| formula | system | functional | remark | result |
|---|---|---|---|---|
| α-cristobalite SiO2(101) with 4.9 single silanols per nm² | band of the Si-O stretch of OH bonded to Si (mixed with the bend of OH bonded to Si; motion of the slab's own bonds; 4 modes per cell) at the reacting site before the step O-H* + Hf(NEtMe)4 → O-Hf(NEtMe)3* + HNEtMe, 1.6 nm² cell | rev-vdW-DF2 | such values missed their lab check in r2SCAN+rVV10 | harmonic band position averaged over modes with intensities as weights 893 1/cm |
| a-HfO2 (6.7 OH/nm²) | reaction O-H* + HfCp2Me2 → O-Hf(C5H5)2Me* + CH4 (HfCp2Me2 = bis(cyclopentadienyl)dimethylhafnium) at a full inhibitor layer of butanethiol (bound by BuSH + OH* → C4H9S* + H2O; 3.3 per nm²), slab cell with a surface area of 1.19 nm² | HSE06-D3(BJ)//r2SCAN+rVV10 | not checked against measurements; a spectator ligand has slipped on or left its metal; a surface atom is drawn up, over an unknown barrier; an unconfirmed saddle; one patch of a glass that a learned potential made | transition-state energy referenced to the reactants at infinite separation 1.65 eV; ΔE‡ (from the adsorbed state) 2.40 eV; inhibitor-induced shift in transition-state energy (inhibited minus uninhibited surface, each at its best site) 2.13 eV |
| gas-phase reaction AlH3(NEtMe2) + H2O → AlH2(OH)(NEtMe2) + H2 | - | PBE0-D3(BJ) | - | size of the imaginary frequency along the reaction coordinate at the transition state 1085 1/cm; internuclear distance of the partially broken O-H bond in the activated complex 1.249 angstrom; internuclear distance of the partially broken Al-H bond in the activated complex 1.882 angstrom; r_TS(H-H, forming) 1.008 angstrom; r‡(Al···O), forming 1.914 angstrom |
| a-InGaZnO4 cooled at a rate of 270 × 10¹² K/s | Ga atom (bonded to 5 O; to 4 O without the defect; 3.69 Å from the defect) at an O vacancy holding two H (charge 0; as two H on metals; the missing O was bonded to 1 In, 1 Ga and 2 Zn; nearest metals Ga at 1.9 Å, Zn at 2.1 Å, Zn at 3.1 Å, In at 3.3 Å and In at 3.4 Å) | r²SCAN | not checked against measurements; a learned potential made the glass; includes a lasting rearrangement of the glass; with the core hole its sign may differ | Ga 1s binding energy shift without final-state effects, relative to the Ga average in the defect-free film -0.10 eV; Ga 1s BE shift (initial state only, same atom, defective minus pristine) -0.02 eV |